crystal & symmetry & theory & incompressibility [GPa] \\
\hline
trigonal AlScIn$_{2}$N$_{4}$ & No. 156 & PET-MAD-S 1.6 (machine-learned potential) & 151 \\